Compound & System & Method & Remark & Result \\
\hline
F⁻ + VO⁺ ion-pair channel of gas-phase VOF under electron impact & - & ωB97M-V//ωB97X-D3(BJ) & not checked against measurements & thermochemical threshold E$_{th}$(0 K) 9.65 eV \\
a-In–Ga–Zn–O with cation ratio In:Ga:Zn = 4:1:1 & O atom (bonded to 2 In and 1 Zn; to 3 In and 1 Zn without the defect; 1.61 Å from the defect) at an O vacancy holding two H (charge +2; as one H on metal and a hydroxyl; the missing O was bonded to 2 In, 1 Ga and 1 Zn; nearest metals In at 1.6 Å, Ga at 2.4 Å, In at 2.5 Å, Zn at 2.8 Å and In at 3.7 Å) & LAK on r2SCAN geometries & such values missed their lab check; a learned potential made the glass & ¹⁷O C_Q -2.02 MHz \\
first intermediate in the aqueous cleavage of the Ge-N bond of Ge(OH)3-NHGeH3 (a cluster model of germanium oxynitride) by acid hydrolysis with H3O⁺ & 3 further explicit waters, etchant at 1 mol/L, associative path; at this point: adduct & B3LYP-D4/C-PCM & - & r(Ge–N_leaving) 1.999 angstrom \\
a single Ir adatom at a B step (with a triangular microfacet), with Ag in every second site of its edge, of Ir(111) & - & transition-state theory on PBEsol with r2SCAN+rVV10's prefactor & the same calculation in r2SCAN+rVV10 missed its lab check on barriers; the adatom is metastable, as it's lower once it enters or rearranges the surface; the added element's arrangement is assumed & hopping rate per path for step descent at 25 °C 5.8e-17 s⁻¹; hopping rate per path for step descent at 100 °C 3.4e-11 s⁻¹; hopping rate per path for step descent at 250 °C 0.00013 s⁻¹; hopping rate per path for step descent at 400 °C 0.57 s⁻¹ \\